Simulation summary

α-alumina [R-3c], defect pair of F substituting for O and H at an interstitial site, charge -2, C1 symmetry, atom: the defect's F, with 2 Al as neighbours
functional: r2SCAN meta-GGA
bond angle Al-F-Al: 119 degrees